Calculated properties

Crystal  Symmetry  System  Theory  Remark  Result
Ta2Nb2Ru5Co  C2/m  -  DFT (r2SCAN)  -  DOS near EF (about ±0.4 eV) 0.575 states/eV per atom; configurational energy relative to the ordered Cm structure containing 80% unlike pairs 6.191 meV atom⁻¹
NiAuAgIn2  P3m1  -1% uniaxial strain along [11-20]  DFT-PBEsol  -  DOS near EF (about ±0.2 eV) 0.474 states/eV per atom; energy relative to the unstrained structure 0.263 meV atom⁻¹; uniaxial normal stress (compression negative) -0.351 GPa
TaFe  Pm-3m  spins tetrahedral  hybrid DFT (HSE06)  -  largest atomic spin magnetic moment 1.946 Bohr magnetons
orthorhombic NbMoTi2O8  C222  -4.5% biaxial strain parallel to (001), zero out-of-plane strain  DFT-PBEsol  doubtful: the average over energy may be far from the value at the Fermi level itself, and can even change the other way  DOS near EF (about ±0.4 eV) 0.427 states/eV per atom